First-principles data

Task: estimate the PBEsol result for Pb2SnTiO6 (P4/mmm, #123).
Answer: mean distance to the nearest neighbour 2.131 Å, lattice constant a 4.010 Å, lattice constant c 7.967 Å and mean distance from the Sn site to its 6 nearest neighbours 2.026 Å

Task: estimate the LDA result for BaFe2PAs (I4mm, #107).
Answer: density of states within about 0.2 eV of the Fermi level 0.574 states/eV per atom